Simulation summary

Task: estimate the LAK + Landauer transport result for B at the Σ27 (115)[1-10] symmetric tilt grain boundary in fcc Cu (interstitial, 1.0 solute atoms per nm²) (remark: the same calculation in r2SCAN missed its lab check on pure metals' clean boundaries; may depend on the cell's size; may not be converged; the boundary changed form in its last relaxation).
Answer: specific resistance added to the clean boundary's 0.071 fΩ m², specific resistance 0.195 fΩ m², mean electron reflection probability 18.0 % and Landauer conductance per area 0.9234 ×10¹⁵ S/m²

Task: estimate the r²SCAN + Landauer transport result for the bcc-Mo Σ11[1-10](332) STGB with Mn impurities (occupying Mo lattice sites, 4.3 solutes per nm²) (remark: this method missed its lab check on pure metals' clean boundaries; what a magnetic solute adds depends strongly on the functional; the functionals differ on the solute's moment; may not be converged).
Answer: specific resistance added to the clean boundary's -0.071 fΩ m², specific resistance 0.843 fΩ m², mean electron reflection probability 50.4 % and Landauer conductance per area 0.5977 ×10¹⁵ S/m²